Computed values

According to HSE06, Sb(As) in tetragonal Sc5As4S (I4/m, No. 87) (1 in 16) has a DOS within ~0.4 eV of EF of 0.196 states/eV per atom. At the HSE06 level, orthorhombic MoSiGe (Cmmm, No. 65) shows a DOS within ~0.4 eV of EF of 0.074 states/eV per atom. At the SG4 level, a neutral In vacancy (13-fold site) in Pd5In6 (C2/m) (33-atom cell) shows a DOS within ~0.4 eV of EF of 0.381 states/eV per atom. At the MS1 level, Cd(Al) in rhombohedral AlCuSe2 (R3m, No. 160) (1 in 7) shows a DOS within ~0.4 eV of EF of 0.155 states/eV per atom. According to PBEsol, orthorhombic Ti3B4 (Immm, No. 71) has a DOS within ~0.4 eV of EF of 0.411 states/eV per atom. According to PBEsol, In(Si) (next to 4 Nb, 9 Si and 1 Ti) in orthorhombic Nb2TiSi6 (C222, No. 21) (1 in 24) has a DOS within ~0.4 eV of EF of 0.295 states/eV per atom. At the PBEsol level, rhombohedral NiCu3AuZr (R3m, No. 160) (remark: doubtful: the average over energy may be far from the value at the Fermi level itself, and can even change the other way) shows a DOS within ~0.4 eV of EF of 0.498 states/eV per atom. According to PBEsol, Va(K) (q = 0) in trigonal VAgK2Cl6 (P-3m1, No. 164) (30-atom cell) has a DOS within ~0.4 eV of EF of 0.422 states/eV per atom, a spin polarisation in the vicinity of the Fermi level of 98.48 %, a total magnetic moment per cell of 5 μ_B and a maximum site-projected spin moment of 1.556 μ_B.